K2CrVN4 (space group I-4) was studied in r2SCAN meta-GGA, where its formation energy equals -0.73 eV per atom.
Pb2PtO4 (space group Pbam) was studied in r2SCAN meta-GGA, where its formation energy equals -1.02 eV per atom.
Within r²SCAN+rVV10, PbLu2Te4 (space group P2/m) is found to have a formation energy of -1.21 eV per atom.
Within r²SCAN+rVV10, monoclinic cesium lithium tin chloride (Cs2Li2SnCl6) (space group C2/m) is found to have a formation energy of -1.91 eV per atom.
monoclinic Pb3Po2Br2 (space group C2/m) was studied in r²SCAN+rVV10, where its formation energy equals -0.60 eV per atom.
Fe6GaGe (space group P4/mmm) was studied in r2SCAN meta-GGA, where its formation energy equals -0.10 eV per atom.
orthorhombic V13Mn3 intermetallic (space group Amm2) was studied in r2SCAN meta-GGA, where its formation energy equals -0.05 eV per atom.
Within r2SCAN meta-GGA, tetragonal magnesium zirconium platinum antimonide (MgZrPt2Sb2) (space group I-42d) is found to have a formation energy of -1.00 eV per atom.